transition-state theory with Eckart tunneling on ωB97M-V//ωB97X-D3(BJ) run on protonolysis channel of the gas-phase PtF6 + HN(CH3)2 reaction leading to Pt(N(CH3)2)F5 + HF (remark: this method missed its lab check on rates; in ωB97M-V at 300 °C it's limited by collisions, so only an upper bound; needs a change of spin, so may be far slower; overstated, as the saddle lies below the reactants; strong spin-orbit coupling is left out) finished: decadic logarithm of the infinite-pressure rate coefficient in cm³ s⁻¹ molecule⁻¹ for the triplet route at 100 °C = -9.5, decadic logarithm of the infinite-pressure rate coefficient in cm³ s⁻¹ molecule⁻¹ for the triplet route at 200 °C = -9.4, decadic logarithm of the infinite-pressure rate coefficient in cm³ s⁻¹ molecule⁻¹ for the triplet route at 300 °C = -9.4, decadic logarithm of the infinite-pressure rate coefficient in cm³ s⁻¹ molecule⁻¹ for the triplet route at 400 °C = -9.3
transition-state theory with Eckart tunneling on ωB97M-V//ωB97X-D3(BJ) run on gas-phase reaction Hf(CH3O)(NH2)3 + NH3 → Hf(NH2)4 + CH3OH (remark: this method missed its lab check on rates) finished: log10 k at 100 °C (high-pressure limit, k in cm³ molecule⁻¹ s⁻¹) = -19.6, log10 k at 200 °C (high-pressure limit, k in cm³ molecule⁻¹ s⁻¹) = -18.0, log10 k at 300 °C (high-pressure limit, k in cm³ molecule⁻¹ s⁻¹) = -17.1, log10 k at 400 °C (high-pressure limit, k in cm³ molecule⁻¹ s⁻¹) = -16.5
transition-state theory with Eckart tunneling on r²SCAN-D4//ωB97X-D3(BJ) run on gas-phase ligand exchange between SnHCl3 and BH3 to form SnH2Cl2 and BH2Cl (remark: not checked against measurements; overstated, as the saddle lies below the reactants) finished: log10 k at 100 °C (high-pressure limit, k in cm³ molecule⁻¹ s⁻¹) = -12.0, log10 k at 200 °C (high-pressure limit, k in cm³ molecule⁻¹ s⁻¹) = -12.3, log10 k at 300 °C (high-pressure limit, k in cm³ molecule⁻¹ s⁻¹) = -12.4, log10 k at 400 °C (high-pressure limit, k in cm³ molecule⁻¹ s⁻¹) = -12.5
transition-state theory with Eckart tunneling on CCSD(T)//ωB97X-D3(BJ) run on reaction SiH3N(CH3)2 + CH3SH → SiH2(N(CH3)2)(SCH3) + H2 in the gas phase (remark: the same calculation in ωB97M-V missed its lab check on rates) finished: log10 k at 100 °C (high-pressure limit, k in cm³ molecule⁻¹ s⁻¹) = -37.9, log10 k at 200 °C (high-pressure limit, k in cm³ molecule⁻¹ s⁻¹) = -33.1, log10 k at 300 °C (high-pressure limit, k in cm³ molecule⁻¹ s⁻¹) = -29.9, log10 k at 400 °C (high-pressure limit, k in cm³ molecule⁻¹ s⁻¹) = -27.6
transition-state theory with Eckart tunneling on PW6B95-D3(BJ)//ωB97X-D3(BJ) run on gas-phase oxidative addition Pt(CH3)2(cod) + SiH2Cl2 → Pt(SiH2Cl)(CH3)2(cod)Cl, cod: 1,5-cyclooctadiene (remark: the same calculation in ωB97M-V missed its lab check on rates; part of the path wasn't followed, so the barrier may be higher; may be far slower at low pressure) finished: log10 k at 100 °C (high-pressure limit, k in cm³ molecule⁻¹ s⁻¹) = -26.9, log10 k at 200 °C (high-pressure limit, k in cm³ molecule⁻¹ s⁻¹) = -24.5, log10 k at 300 °C (high-pressure limit, k in cm³ molecule⁻¹ s⁻¹) = -22.8, log10 k at 400 °C (high-pressure limit, k in cm³ molecule⁻¹ s⁻¹) = -21.7
transition-state theory with Eckart tunneling on PBE0-D3(BJ)//ωB97X-D3(BJ) run on gas-phase protolysis Rh(C2H4)2(acac) + N2H4 → Rh(NH2NH)(C2H4)2 + Hacac, Hacac: acetylacetone (enol), acac: acetylacetonate (remark: the same calculation in ωB97M-V missed its lab check on rates; a lower saddle may exist; another path may be far faster) finished: log10 k at 100 °C (high-pressure limit, k in cm³ molecule⁻¹ s⁻¹) = -26.8, log10 k at 200 °C (high-pressure limit, k in cm³ molecule⁻¹ s⁻¹) = -24.2, log10 k at 300 °C (high-pressure limit, k in cm³ molecule⁻¹ s⁻¹) = -22.4, log10 k at 400 °C (high-pressure limit, k in cm³ molecule⁻¹ s⁻¹) = -21.2
transition-state theory with Eckart tunneling on ωB97M-V//ωB97X-D3(BJ) run on gas-phase abstraction Rh(MeCp)(chd) + CH3 → Rh(cyclo[CH2CHCHCHCHCH])(MeCp) + CH4, chd: 1,3-cyclohexadiene (remark: not checked against measurements) finished: log10 k at 100 °C (high-pressure limit, k in cm³ molecule⁻¹ s⁻¹) = -17.3, log10 k at 200 °C (high-pressure limit, k in cm³ molecule⁻¹ s⁻¹) = -16.5, log10 k at 300 °C (high-pressure limit, k in cm³ molecule⁻¹ s⁻¹) = -15.9, log10 k at 400 °C (high-pressure limit, k in cm³ molecule⁻¹ s⁻¹) = -15.5
transition-state theory with Eckart tunneling on r²SCAN-D4//ωB97X-D3(BJ) run on abstraction reaction Ta(CH3)3Cl2 + Cl → Ta(CH2)(CH3)2Cl2 + HCl in the gas phase (remark: not checked against measurements; overstated, as the saddle lies below the reactants) finished: log10 k at 100 °C (high-pressure limit, k in cm³ molecule⁻¹ s⁻¹) = -9.4, log10 k at 200 °C (high-pressure limit, k in cm³ molecule⁻¹ s⁻¹) = -9.4, log10 k at 300 °C (high-pressure limit, k in cm³ molecule⁻¹ s⁻¹) = -9.3, log10 k at 400 °C (high-pressure limit, k in cm³ molecule⁻¹ s⁻¹) = -9.3
transition-state theory with Eckart tunneling on ωB97M-V//ωB97X-D3(BJ) run on silylation channel of the gas-phase WOF4 + Si2Cl6 reaction leading to WO(SiCl3)F3 + SiCl3F (remark: not checked against measurements) finished: log10 k at 100 °C (high-pressure limit, k in cm³ molecule⁻¹ s⁻¹) = -38.5, log10 k at 200 °C (high-pressure limit, k in cm³ molecule⁻¹ s⁻¹) = -33.7, log10 k at 300 °C (high-pressure limit, k in cm³ molecule⁻¹ s⁻¹) = -30.5, log10 k at 400 °C (high-pressure limit, k in cm³ molecule⁻¹ s⁻¹) = -28.2
transition-state theory with Eckart tunneling on PBE0-D3(BJ)//ωB97X-D3(BJ) run on gas-phase oxidative addition of SiH2Cl2 to Mo(C6H6)(CO)2 to form Mo(SiH2Cl)(C6H6)Cl(CO)2 (remark: the same calculation in ωB97M-V missed its lab check on rates; part of the path wasn't followed, so the barrier may be higher; overstated, as the saddle lies below the reactants; may be far slower at low pressure) finished: log10 k at 100 °C (high-pressure limit, k in cm³ molecule⁻¹ s⁻¹) = -9.6, log10 k at 200 °C (high-pressure limit, k in cm³ molecule⁻¹ s⁻¹) = -10.0, log10 k at 300 °C (high-pressure limit, k in cm³ molecule⁻¹ s⁻¹) = -10.8, log10 k at 400 °C (high-pressure limit, k in cm³ molecule⁻¹ s⁻¹) = -11.5
transition-state theory with Eckart tunneling on ωB97M-V//ωB97X-D3(BJ) run on gas-phase ligand exchange between SiHCl3 and Ga(CH3)3 to form SiHCl2CH3 and Ga(CH3)2Cl (remark: not checked against measurements) finished: log10 k at 100 °C (high-pressure limit, k in cm³ molecule⁻¹ s⁻¹) = -28.8, log10 k at 200 °C (high-pressure limit, k in cm³ molecule⁻¹ s⁻¹) = -25.9, log10 k at 300 °C (high-pressure limit, k in cm³ molecule⁻¹ s⁻¹) = -24.0, log10 k at 400 °C (high-pressure limit, k in cm³ molecule⁻¹ s⁻¹) = -22.6
transition-state theory with Eckart tunneling on CCSD(T)//ωB97X-D3(BJ) run on gas-phase reaction GeCl2(OH)2 + H2O → GeCl(OH)3 + HCl (remark: the same calculation in ωB97M-V missed its lab check on rates; part of the path wasn't followed, so the barrier may be higher; its basis overbinds saddles with such heavy atoms, so the barrier is probably too low) finished: log10 k at 100 °C (high-pressure limit, k in cm³ molecule⁻¹ s⁻¹) = -22.6, log10 k at 200 °C (high-pressure limit, k in cm³ molecule⁻¹ s⁻¹) = -20.9, log10 k at 300 °C (high-pressure limit, k in cm³ molecule⁻¹ s⁻¹) = -19.8, log10 k at 400 °C (high-pressure limit, k in cm³ molecule⁻¹ s⁻¹) = -19.0
transition-state theory with Eckart tunneling on ωB97M-V//ωB97X-D3(BJ) run on silylation channel of the gas-phase Al(CH3)2Cl + Si2Cl6 reaction leading to Al(SiCl3)(CH3)2 + SiCl4 (remark: not checked against measurements) finished: log10 k at 100 °C (high-pressure limit, k in cm³ molecule⁻¹ s⁻¹) = -35.3, log10 k at 200 °C (high-pressure limit, k in cm³ molecule⁻¹ s⁻¹) = -31.1, log10 k at 300 °C (high-pressure limit, k in cm³ molecule⁻¹ s⁻¹) = -28.3, log10 k at 400 °C (high-pressure limit, k in cm³ molecule⁻¹ s⁻¹) = -26.3
transition-state theory with Eckart tunneling on PBE0-D3(BJ)//ωB97X-D3(BJ) run on gas-phase ligand exchange TiCpCl3 + SiH3N(CH3)2 → Ti(N(CH3)2)CpCl2 + SiH3Cl (remark: not checked against measurements) finished: log10 k at 100 °C (high-pressure limit, k in cm³ molecule⁻¹ s⁻¹) = -25.9, log10 k at 200 °C (high-pressure limit, k in cm³ molecule⁻¹ s⁻¹) = -24.0, log10 k at 300 °C (high-pressure limit, k in cm³ molecule⁻¹ s⁻¹) = -22.8, log10 k at 400 °C (high-pressure limit, k in cm³ molecule⁻¹ s⁻¹) = -21.9
transition-state theory with Eckart tunneling on PBE0-D3(BJ)//ωB97X-D3(BJ) run on the gas-phase silylation Sc(Me-amd)Cp2 + SiH4 → Sc(Me-amd)(SiH3)Cp + CpH, Me-amd: N,N'-dimethylacetamidinate (remark: not checked against measurements) finished: log10 k at 100 °C (high-pressure limit, k in cm³ molecule⁻¹ s⁻¹) = -36.9, log10 k at 200 °C (high-pressure limit, k in cm³ molecule⁻¹ s⁻¹) = -32.0, log10 k at 300 °C (high-pressure limit, k in cm³ molecule⁻¹ s⁻¹) = -28.8, log10 k at 400 °C (high-pressure limit, k in cm³ molecule⁻¹ s⁻¹) = -26.5
transition-state theory with Eckart tunneling on r²SCAN-D4//ωB97X-D3(BJ) run on gas-phase ligand exchange MoO2(acac)2 + AlCl3 → MoO2(acac)Cl + Al(acac)Cl2, acac: acetylacetonate (remark: not checked against measurements; in ωB97M-V at 300 °C it's limited by collisions, so only an upper bound; part of the path wasn't followed, so the barrier may be higher; overstated, as the saddle lies below the reactants) finished: log10 k at 100 °C (high-pressure limit, k in cm³ molecule⁻¹ s⁻¹) = -9.6, log10 k at 200 °C (high-pressure limit, k in cm³ molecule⁻¹ s⁻¹) = -9.6, log10 k at 300 °C (high-pressure limit, k in cm³ molecule⁻¹ s⁻¹) = -9.6, log10 k at 400 °C (high-pressure limit, k in cm³ molecule⁻¹ s⁻¹) = -9.6
transition-state theory with Eckart tunneling on PBE0-D3(BJ)//ωB97X-D3(BJ) run on gas-phase addition of HBr to MoO2Br2 to form MoO(OH)Br3 (remark: not checked against measurements; part of the path wasn't followed, so the barrier may be higher; may be far slower at low pressure) finished: log10 k at 100 °C (high-pressure limit, k in cm³ molecule⁻¹ s⁻¹) = -20.0, log10 k at 200 °C (high-pressure limit, k in cm³ molecule⁻¹ s⁻¹) = -18.7, log10 k at 300 °C (high-pressure limit, k in cm³ molecule⁻¹ s⁻¹) = -17.8, log10 k at 400 °C (high-pressure limit, k in cm³ molecule⁻¹ s⁻¹) = -17.1
transition-state theory with Eckart tunneling on PBE0-D3(BJ)//ωB97X-D3(BJ) run on gas-phase reaction WOF4 + CH3SH → WO(CH3S)F3 + HF (remark: the same calculation in ωB97M-V missed its lab check on rates) finished: log10 k at 100 °C (high-pressure limit, k in cm³ molecule⁻¹ s⁻¹) = -19.0, log10 k at 200 °C (high-pressure limit, k in cm³ molecule⁻¹ s⁻¹) = -18.0, log10 k at 300 °C (high-pressure limit, k in cm³ molecule⁻¹ s⁻¹) = -17.3, log10 k at 400 °C (high-pressure limit, k in cm³ molecule⁻¹ s⁻¹) = -16.7
transition-state theory with Eckart tunneling on r²SCAN-D4//ωB97X-D3(BJ) run on gas-phase ligand exchange Mo(CH2CHCH2)Cp(CO)2 + Al(C2H5)3 → Mo(C2H5)Cp(CO)2 + Al(CH2CHCH2)(C2H5)2 (remark: not checked against measurements) finished: log10 k at 100 °C (high-pressure limit, k in cm³ molecule⁻¹ s⁻¹) = -30.3, log10 k at 200 °C (high-pressure limit, k in cm³ molecule⁻¹ s⁻¹) = -27.3, log10 k at 300 °C (high-pressure limit, k in cm³ molecule⁻¹ s⁻¹) = -25.3, log10 k at 400 °C (high-pressure limit, k in cm³ molecule⁻¹ s⁻¹) = -23.8
transition-state theory with Eckart tunneling on r²SCAN-D4//ωB97X-D3(BJ) run on Pt(acac)2 + CH3 → Pt(CH3C(O)CHC(CH2)O)(acac) + CH4 in the gas phase, acac: acetylacetonate (remark: not checked against measurements) finished: log10 k at 100 °C (high-pressure limit, k in cm³ molecule⁻¹ s⁻¹) = -15.0, log10 k at 200 °C (high-pressure limit, k in cm³ molecule⁻¹ s⁻¹) = -14.6, log10 k at 300 °C (high-pressure limit, k in cm³ molecule⁻¹ s⁻¹) = -14.2, log10 k at 400 °C (high-pressure limit, k in cm³ molecule⁻¹ s⁻¹) = -14.0
transition-state theory with Eckart tunneling on ωB97M-V//ωB97X-D3(BJ) run on gas-phase protolysis MnCp2 + CH3OH → Mn(CH3O)Cp + CpH (remark: this method missed its lab check on rates; a ground state's spin is unsure) finished: log10 k at 100 °C (high-pressure limit, k in cm³ molecule⁻¹ s⁻¹) = -18.6, log10 k at 200 °C (high-pressure limit, k in cm³ molecule⁻¹ s⁻¹) = -17.5, log10 k at 300 °C (high-pressure limit, k in cm³ molecule⁻¹ s⁻¹) = -16.9, log10 k at 400 °C (high-pressure limit, k in cm³ molecule⁻¹ s⁻¹) = -16.3
transition-state theory with Eckart tunneling on PBE0-D3(BJ)//ωB97X-D3(BJ) run on gas-phase oxidative addition of N2H4 to MoI4 to form Mo(NH2)2I4 (remark: the same calculation in ωB97M-V missed its lab check on rates; a lower saddle may exist; needs a change of spin, so may be far slower; may be far slower at low pressure; a path in another spin may be far faster) finished: decadic logarithm of the infinite-pressure rate coefficient in cm³ s⁻¹ molecule⁻¹ for the triplet route at 100 °C = -22.7, decadic logarithm of the infinite-pressure rate coefficient in cm³ s⁻¹ molecule⁻¹ for the triplet route at 200 °C = -20.9, decadic logarithm of the infinite-pressure rate coefficient in cm³ s⁻¹ molecule⁻¹ for the triplet route at 300 °C = -19.7, decadic logarithm of the infinite-pressure rate coefficient in cm³ s⁻¹ molecule⁻¹ for the triplet route at 400 °C = -18.7
transition-state theory with Eckart tunneling on PBE0-D3(BJ)//ωB97X-D3(BJ) run on gas-phase ligand exchange Cu(hfac)(vtms) + BH3 → CuH(vtms) + BH2OC(CF3)(CHC(CF3)(O)), hfac: hexafluoroacetylacetonate, vtms: vinyltrimethylsilane, SiC5H12 (remark: not checked against measurements; overstated, as the saddle lies below the reactants) finished: log10 k at 100 °C (high-pressure limit, k in cm³ molecule⁻¹ s⁻¹) = -10.3, log10 k at 200 °C (high-pressure limit, k in cm³ molecule⁻¹ s⁻¹) = -9.7, log10 k at 300 °C (high-pressure limit, k in cm³ molecule⁻¹ s⁻¹) = -9.5, log10 k at 400 °C (high-pressure limit, k in cm³ molecule⁻¹ s⁻¹) = -9.9
transition-state theory with Eckart tunneling on PW6B95-D3(BJ)//ωB97X-D3(BJ) run on gas-phase ligand exchange Cu(acac)2 + Si2H6 → CuH(acac) + CH3C(O)CHC(CH3)OSiH2SiH3, acac: acetylacetonate (remark: not checked against measurements; a lower saddle may exist) finished: log10 k at 100 °C (high-pressure limit, k in cm³ molecule⁻¹ s⁻¹) = -25.4, log10 k at 200 °C (high-pressure limit, k in cm³ molecule⁻¹ s⁻¹) = -23.2, log10 k at 300 °C (high-pressure limit, k in cm³ molecule⁻¹ s⁻¹) = -21.8, log10 k at 400 °C (high-pressure limit, k in cm³ molecule⁻¹ s⁻¹) = -20.7
transition-state theory with Eckart tunneling on ωB97M-V//ωB97X-D3(BJ) run on the gas-phase protolysis MoO2BrF + HF → MoO2F2 + HBr (remark: this method missed its lab check on rates) finished: log10 k at 100 °C (high-pressure limit, k in cm³ molecule⁻¹ s⁻¹) = -19.4, log10 k at 200 °C (high-pressure limit, k in cm³ molecule⁻¹ s⁻¹) = -18.1, log10 k at 300 °C (high-pressure limit, k in cm³ molecule⁻¹ s⁻¹) = -17.2, log10 k at 400 °C (high-pressure limit, k in cm³ molecule⁻¹ s⁻¹) = -16.5
transition-state theory with Eckart tunneling on CCSD(T)//ωB97X-D3(BJ) run on the gas-phase insertion HfF4 + SiF2 → Hf(SiF3)F3 (remark: the same calculation in ωB97M-V missed its lab check on rates; a lower saddle may exist; part of the path wasn't followed, so the barrier may be higher; a far lower saddle may exist; overstated, as the saddle lies below the reactants; may be far slower at low pressure; another path may be far faster; its basis overbinds saddles with such heavy atoms, so the barrier is probably too low) finished: log10 k at 100 °C (high-pressure limit, k in cm³ molecule⁻¹ s⁻¹) = -13.4, log10 k at 200 °C (high-pressure limit, k in cm³ molecule⁻¹ s⁻¹) = -13.4, log10 k at 300 °C (high-pressure limit, k in cm³ molecule⁻¹ s⁻¹) = -13.4, log10 k at 400 °C (high-pressure limit, k in cm³ molecule⁻¹ s⁻¹) = -13.4
transition-state theory with Eckart tunneling on PW6B95-D3(BJ)//ωB97X-D3(BJ) run on homogeneous gas-phase Ta((CH3)3CN)(N(CH3)2)3 + SiH4 reaction producing Ta((CH3)3CNH)(N(CH3)2)3(SiH3) (remark: not checked against measurements; may be far slower at low pressure) finished: log10 k at 100 °C (high-pressure limit, k in cm³ molecule⁻¹ s⁻¹) = -28.7, log10 k at 200 °C (high-pressure limit, k in cm³ molecule⁻¹ s⁻¹) = -25.6, log10 k at 300 °C (high-pressure limit, k in cm³ molecule⁻¹ s⁻¹) = -23.4, log10 k at 400 °C (high-pressure limit, k in cm³ molecule⁻¹ s⁻¹) = -21.8
transition-state theory with Eckart tunneling on PW6B95-D3(BJ)//ωB97X-D3(BJ) run on homogeneous gas reaction of IrH(PF3)3 with N2O yielding IrH(O)(PF3)3 and N2 by transfer of an oxygen atom (remark: the same calculation in ωB97M-V missed its lab check on rates; needs a change of spin, so may be far slower; strong spin-orbit coupling is left out; a far lower saddle may exist) finished: log10(k_∞/cm³ molecule⁻¹ s⁻¹) at 100 °C on the singlet surface = -36.7, log10(k_∞/cm³ molecule⁻¹ s⁻¹) at 200 °C on the singlet surface = -31.9, log10(k_∞/cm³ molecule⁻¹ s⁻¹) at 300 °C on the singlet surface = -28.7, log10(k_∞/cm³ molecule⁻¹ s⁻¹) at 400 °C on the singlet surface = -26.4
transition-state theory with Eckart tunneling on PBE0-D3(BJ)//ωB97X-D3(BJ) run on the gas-phase oxidative addition NiCl2 + SiHCl3 → NiH(SiCl3)Cl2 (remark: the same calculation in ωB97M-V missed its lab check on rates; in ωB97M-V at 300 °C it's limited by the product's own Gibbs energy, so only an upper bound; a species has a lower, rearranged form; a species has a lower isomer; part of the path wasn't followed, so the barrier may be higher; needs a change of spin, so may be far slower; a far lower saddle may exist; may be far slower at low pressure; a species is a high-lying quintet, not what would really form) finished: decadic logarithm of the infinite-pressure rate coefficient in cm³ s⁻¹ molecule⁻¹ for the triplet route at 100 °C = -55.0, decadic logarithm of the infinite-pressure rate coefficient in cm³ s⁻¹ molecule⁻¹ for the triplet route at 200 °C = -45.9, decadic logarithm of the infinite-pressure rate coefficient in cm³ s⁻¹ molecule⁻¹ for the triplet route at 300 °C = -39.9, decadic logarithm of the infinite-pressure rate coefficient in cm³ s⁻¹ molecule⁻¹ for the triplet route at 400 °C = -35.7
transition-state theory with Eckart tunneling on PW6B95-D3(BJ)//ωB97X-D3(BJ) run on the gas-phase protolysis TaH2(NH2)Cp2 + NH3 → TaH(NH2)2Cp2 + H2 (remark: the same calculation in ωB97M-V missed its lab check on rates) finished: log10 k at 100 °C (high-pressure limit, k in cm³ molecule⁻¹ s⁻¹) = -31.8, log10 k at 200 °C (high-pressure limit, k in cm³ molecule⁻¹ s⁻¹) = -27.8, log10 k at 300 °C (high-pressure limit, k in cm³ molecule⁻¹ s⁻¹) = -25.2, log10 k at 400 °C (high-pressure limit, k in cm³ molecule⁻¹ s⁻¹) = -23.3
transition-state theory with Eckart tunneling on ωB97M-V//ωB97X-D3(BJ) run on gas-phase ligand exchange between HfI4 and In(CH3)3 to form Hf(CH3)I3 and In(CH3)2I (remark: not checked against measurements; overstated, as the saddle lies below the reactants) finished: log10 k at 100 °C (high-pressure limit, k in cm³ molecule⁻¹ s⁻¹) = -13.2, log10 k at 200 °C (high-pressure limit, k in cm³ molecule⁻¹ s⁻¹) = -13.7, log10 k at 300 °C (high-pressure limit, k in cm³ molecule⁻¹ s⁻¹) = -13.9, log10 k at 400 °C (high-pressure limit, k in cm³ molecule⁻¹ s⁻¹) = -14.1
transition-state theory with Eckart tunneling on ωB97M-V//ωB97X-D3(BJ) run on the gas-phase protolysis Cu(iPr-amd) + (CH3)3CNH2 → Cu((CH3)3CNH) + HiPr-amd, HiPr-amd: N,N'-diisopropylacetamidine, iPr-amd: N,N'-diisopropylacetamidinate (remark: this method missed its lab check on rates; in ωB97M-V at 300 °C it's limited by the products' separation, so only an upper bound; overstated, as the saddle lies below the reactants; the pair may be trapped as a complex) finished: log10 k at 100 °C (high-pressure limit, k in cm³ molecule⁻¹ s⁻¹) = -18.3, log10 k at 200 °C (high-pressure limit, k in cm³ molecule⁻¹ s⁻¹) = -16.2, log10 k at 300 °C (high-pressure limit, k in cm³ molecule⁻¹ s⁻¹) = -14.8, log10 k at 400 °C (high-pressure limit, k in cm³ molecule⁻¹ s⁻¹) = -13.9